| crystal | system | theory | remark | length of the new H-O bond in the product [Å] | length of the new As-Si bond in the product [Å] |
|---|---|---|---|---|---|
| methylated a-SiO2 (SiOCH model) with 2.8 Si-CH3 and 1.4 OH per nm² | reaction AsH3 → AsH2* + H* (with the H going to the surface's O, opening one of the surface's Si-O bonds), cell footprint 1.45 nm² | r²SCAN+rVV10 | one patch of a glass that a learned potential made; the slab may have a lower form | 0.96 | 2.34 |